Simulation summary

| formula | case | theory | remark | result |
|---|---|---|---|---|
| amorphous phase of In-Ga-Zn-O with 4:1:1 cation stoichiometry | Zn atom (bonded to 4 O; 3.39 Å from the defect) at an O vacancy holding one H (charge +1; as H on metal; the missing O was bonded to 2 In, 1 Ga and 1 Zn; nearest metals In at 2.1 Å, Ga at 2.1 Å, In at 2.2 Å, Zn at 2.4 Å and Zn at 3.4 Å) | LAK on r²SCAN geometries | such values missed their lab check; a learned potential made the glass | quadrupole coupling C_Q of ⁶⁷Zn 24.2 MHz |
| low-density amorphous InGaZnO4 (5.53 g/cm³) | Zn atom (bonded to 4 O; 3.66 Å from the defect) at interstitial H (charge -1; as H on metal; nearest metals In at 1.9 Å, In at 2.3 Å, Ga at 3.2 Å, In at 3.2 Å and In at 3.3 Å) | DFT-r2SCAN | such values missed their lab check; a learned potential made the glass; usually not the lowest form at this charge | quadrupole coupling C_Q of ⁶⁷Zn 13.8 MHz; field-gradient asymmetry η 0.61 |
| amorphous phase of In-Ga-Zn-O with 1:3:6 cation stoichiometry | Zn atom (bonded to 5 O; 2.70 Å from the defect) at an O vacancy holding one H (charge -1; as H on metal; the missing O was bonded to 1 Ga and 2 Zn; nearest metals Ga at 1.5 Å, Zn at 1.7 Å, Zn at 1.8 Å, Zn at 2.7 Å and Ga at 3.3 Å) | LAK on r²SCAN geometries | such values missed their lab check; a learned potential made the glass; metals trap two of the electrons, and in HSE06 such forms are almost never as stable as charge +1 | quadrupole coupling C_Q of ⁶⁷Zn 19.9 MHz |
| amorphous phase of In-Ga-Zn-O with 1:1:4 cation stoichiometry | Zn atom (bonded to 4 O; 3.30 Å from the defect) at an O vacancy holding one H (charge -1; as H on metal; the missing O was bonded to 4 Zn; nearest metals Zn at 1.1 Å, Zn at 1.6 Å, Zn at 2.2 Å, Zn at 3.2 Å and Zn at 3.3 Å) | DFT-r2SCAN | such values missed their lab check; a learned potential made the glass; metals trap two of the electrons, and in HSE06 such forms are almost never as stable as charge +1; includes a lasting rearrangement of the glass | quadrupole coupling C_Q of ⁶⁷Zn -12.2 MHz; field-gradient asymmetry η 0.10 |
| amorphous In-Zn-O with In:Zn = 1:1 | Zn atom (bonded to 4 O; 3.93 Å from the defect) at interstitial H (charge -1; as a hydroxyl; nearest metals Zn at 2.5 Å, In at 2.6 Å, In at 2.7 Å, Zn at 2.8 Å and In at 2.8 Å) | HSE06 on r²SCAN geometries | such values missed their lab check; a learned potential made the glass; it may ionize in a larger cell; metals trap two of the electrons, and in HSE06 such forms are almost never as stable as charge +1; includes a lasting rearrangement of the glass | quadrupole coupling C_Q of ⁶⁷Zn 24.0 MHz |
| amorphous phase of In-Ga-Zn-O with 3:1:2 cation stoichiometry | Zn atom (bonded to 4 O at 1.94 to 1.99 Å), defect-free quenched configuration #1 | r²SCAN with semicore states | such values missed their lab check; a learned potential made the glass | quadrupole coupling C_Q of ⁶⁷Zn 10.9 MHz |
| amorphous phase of In-Ga-Zn-O with 1:3:2 cation stoichiometry | Zn atom (bonded to 4 O at 1.90 to 2.02 Å), defect-free quenched configuration #7 | r²SCAN with semicore states | such values missed their lab check; a learned potential made the glass | quadrupole coupling C_Q of ⁶⁷Zn -17.3 MHz |
| amorphous phase of In-Ga-Zn-O with 1:1:2 cation stoichiometry | Zn atom (bonded to 4 O; 3.37 Å from the defect) at an O vacancy holding two H (charge +2; as one H on metal and a hydroxyl; the missing O was bonded to 2 In and 2 Zn; nearest metals Zn at 1.8 Å, In at 2.1 Å, In at 2.4 Å, Zn at 3.0 Å and Ga at 3.4 Å) | DFT-r2SCAN | such values missed their lab check; a learned potential made the glass | quadrupole coupling C_Q of ⁶⁷Zn 19.7 MHz; field-gradient asymmetry η 0.68 |